DFT results

r²SCAN+rVV10 gives LiAlSiTeSe3 [P1] a total magnetic moment per atom of 0.00 μ_B/atom.